Simulation summary

Task: estimate the r2SCAN+rVV10 result for H-covered Au(100) at a coverage of 11.9 H atoms/nm², starting from the clean surface (1.34 nm² cell).
Answer: number of broken back bonds in the cell 0